Computed values

compound & symmetry & theory & remark & highest Γ-point phonon frequency [cm-1] \\
\hline
orthorhombic Cs$_2$Li$_3$GaO$_4$ & Ibam, no. 72 & DFT (r2SCAN) & without LO-TO splitting & 635 \\
Zn2P2Se6 & C2/m & r2SCAN+rVV10 & without LO-TO splitting & 483 \\
cubic NaTl$_2$RhF$_6$ & Fm$\bar{3}$m, no. 225 & DFT (r2SCAN) & without LO-TO splitting & 538 \\
triclinic Li$_2$C$_2$N$_8$·2H$_2$O & P$\bar{1}$, no. 2 & r2SCAN+rVV10 & without LO-TO splitting & 3218 \\
orthorhombic Nb$_2$PS$_{10}$ & P2$_1$2$_1$2, no. 18 & r2SCAN+rVV10 & without LO-TO splitting & 624 \\
triclinic Ba$_8$Al$_{10}$O$_5$(BO$_3$)$_{12}$ & P$\bar{1}$, no. 2 & DFT (r2SCAN) & without LO-TO splitting & 1406 \\
tetragonal NiAlCrO$_4$ & P4$_1$, no. 76 & r2SCAN+U & without LO-TO splitting & 727 \\
ZrCo3B2 & P6/mmm & DFT (r2SCAN) & has imaginary modes; without LO-TO splitting & 660 \\